Simulation summary

We ran r2SCAN on r2SCAN+rVV10 geometries on a C atom (in C14H17Ru; bonded to 3 C and Ru; one of 2 alike) of the adsorbed product of the step Ru(EtCp)2 → C14H17Ru* + H* (Ru(EtCp)2 dissociates at a C-H bond of an ethyl's CH3) on O(2×2)/Ru(0001) surface with hcp-site O at 1/4 ML coverage (at a coverage of 0.99/nm²) (remark: the product may have lower forms) and found that its initial-state Bader charge of C (no core hole) is -0.12 e.
We ran r2SCAN on r2SCAN+rVV10 geometries on a C atom (bonded to 3 H and C; one of 2 alike) of intact adsorbed iPrOH on bare RuAl(110) (coverage 1.00 per nm²) and found that its initial-state Bader charge of C (no core hole) is 0.04 e, its Bader atomic charge q(C) in the core-hole final state, hole charge counted is -1.11 e, its gain in QTAIM electron population of the adsorbate due to the core hole (exaggerates the charge transfer) is 0.34 and its max–min spread in initial-state C 1s chemical shifts among like atoms is 0.09 eV.
When a C atom (bonded to H and 2 C, and to Rh of the surface; one of 5 alike) of intact adsorbed aniline on bare Rh(111) surface (at a coverage of 1.01/nm²) is calculated with r2SCAN on r2SCAN+rVV10 geometries, the initial-state Bader charge of C (no core hole) is -0.09 e, the Bader atomic charge q(C) in the core-hole final state, hole charge counted is -1.18 e, the gain in QTAIM electron population of the adsorbate due to the core hole (exaggerates the charge transfer) is 0.86 and the max–min spread in initial-state C 1s chemical shifts among like atoms is 0.27 eV.
We ran r2SCAN on r2SCAN+rVV10 geometries on a C atom (in C4H8O; bonded to H, O and C, and to N of the surface) of reacted butanal (turned into C4H10NO (with NH2 from the slab, on Si)) on β-Si₃N₄(0001) termination carrying 6.0 NH₂ + 6.0 NH per nm² (at a coverage of 0.67/nm²) (remark: other products may be lower) and found that its initial-state Bader charge of C (no core hole) is 0.92 e, its Bader atomic charge q(C) in the core-hole final state, hole charge counted is -0.20 e and its gain in QTAIM electron population of the adsorbate due to the core hole (exaggerates the charge transfer) is 0.66.
We ran r2SCAN on r2SCAN+rVV10 geometries on a C atom (in a molecule with no bond to the surface; bonded to 3 H and C; 0.5 Å below the adsorbate-free surface's top heavy atom) of intact adsorbed GaEt3 on amorphous SiO2 with 4.1 OH per nm² (coverage 0.69 per nm²) (remark: one small patch, and a learned potential made the glass; the surface is metastable, as it has a lower form) and found that its initial-state Bader charge of C (no core hole) is 0.02 e, its Bader atomic charge q(C) in the core-hole final state, hole charge counted is -1.09 e and its gain in QTAIM electron population of the adsorbate due to the core hole (exaggerates the charge transfer) is 0.07.
We ran r2SCAN on r2SCAN+rVV10 geometries on a C atom (bonded to H, C and S; one of 2 alike) of intact adsorbed thiophene on hydroxylated m-HfO₂(-111) with terminal and bridging OH coverages of 2.3 and 2.3 nm⁻² (at a coverage of 0.76/nm²) and found that its initial-state Bader charge of C (no core hole) is -0.23 e, its Bader atomic charge q(C) in the core-hole final state, hole charge counted is -1.26 e and its gain in QTAIM electron population of the adsorbate due to the core hole (exaggerates the charge transfer) is 0.13.
We ran r2SCAN on r2SCAN+rVV10 geometries on a C atom (bonded to O and Mo; C-O 1.14 Å, C-Mo 2.07 Å; one of 3 alike) of intact adsorbed Mo(CO)6 on bare Si(100), with buckled dimers (p(2×2)) (coverage 0.85 per nm²) (remark: at best metastable, as a reacted form is lower) and found that its initial-state Bader charge of C (no core hole) is 0.94 e and its max–min spread in initial-state C 1s chemical shifts among like atoms is 0.10 eV.
We ran r2SCAN on r2SCAN+rVV10 geometries on a C atom (in C2H5S; bonded to 2 H, C and S) of reacted EtSH (split into C2H5S (on La) and H (on O)) on (0001) face of hexagonal-phase La₂O₃ after hydroxylation, with OH at an areal density of 10.0 nm⁻² (at a coverage of 0.83/nm²) (remark: one of several forms of this termination; the surface is metastable, as it has a lower form; other products may be lower; a little less sure, as it converged slowly) and found that its Bader atomic charge q(C) in the core-hole final state, hole charge counted is -1.08 e and its gain in QTAIM electron population of the adsorbate due to the core hole (exaggerates the charge transfer) is 0.15.